Calculated properties

Q: What does B3LYP-D4/C-PCM give for aqueous Ti(OH)F2-OTi(OH)3 (before any attack on the bond shown by the dash)?
A: The length of the Ti–O bond to the leaving group is 1.766 angstrom.

Task: estimate the B3LYP-D4/C-PCM result for the first intermediate in the aqueous cleavage of the Ti-O bond of Ti(OH)3-OTi(OH)3 (a cluster model of TiO2) by oxalic acid (3 further explicit waters, etchant at 1 mol/L, a path on which the metal first binds the new group; at this point: with the bond whole and a new group other than water on the metal).
Answer: length of the Ti–O bond to the leaving group 1.822 angstrom